Simulation summary

DFT-r2SCAN predicts that the (105) surface of SrMn2SiAs (I4mm) has a surface energy γ of 0.91 J m-2. DFT-r2SCAN predicts that the (0001) face of Fe5VTi6N2 (R-3m) has a surface energy γ of 2.21 J m-2. DFT-r2SCAN predicts that the (11-21) surface of Mn6Si2B (P-62m) has a surface energy γ of 1.91 J m-2. DFT-PBEsol predicts that the (112) surface of LaCo9Si4 (I4/mcm) has a surface energy γ of 2.52 J m-2. DFT-r2SCAN gives the (100) face of CoMn9Ge4 (I222) a surface energy γ of 1.41 J m-2. DFT-r2SCAN predicts that the (310) face of Pb4KB3N6 (Im-3m) (remark: perhaps lowered by a distortion) has a surface energy γ of 0.21 J m-2. r2SCAN+rVV10 predicts that the (210) face of half-Heusler BiMgLi has a surface energy γ of 0.73 J m-2. DFT-r2SCAN gives the (111) face of Co2FeMn (Pmm2) a surface energy γ of 2.31 J m-2.